## Nb2WSi3Ge3 [C2]
AM05 results
remark: doubtful: it includes the strain energy of another functional's geometry
energy of mixing ΔE_mix (reference states: Nb2WSi6 and Nb2WGe6, both in space group C222): 24.69 meV atom⁻¹